Calculated properties

Crystal & Space group & System & Functional & Remark & γ_surf [J m⁻²] \\
\hline
CrHfP & Pnma & (001) surface plane, t_film = 7.5 Å & r2SCAN & doubtful: it includes the strain energy of another functional's geometry & 2.15 \\
WZn₂O₄ & C2/c & (001) surface plane, t_film = 8.7 Å & r2SCAN & doubtful: the cells may differ in a second way, such as a distortion that only some of them made, so their differences needn't come from the stated change & 0.87 \\
RhSc₅Mg₄ & P4/mmm & (110) surface plane, t_film = 9.2 Å & r2SCAN & - & 1.17 \\
Ga₄NiCo₂Ir & R-3m & (10-10) surface plane, t_film = 3.6 Å & r²SCAN+rVV10 & doubtful: it includes the strain energy of another functional's geometry & 1.88 \\